DFT results

- CF$_2$ on α-cristobalite SiO$_2$ (101) with 4.9 F per square nanometre, coverage 0.61 per nm², intact: RPBE-D3//r²SCAN+rVV10 (remark: not checked against measurements; at best metastable, as a reacted form is lower in r2SCAN+rVV10) adsorption energy (negative if bound) -0.14 eV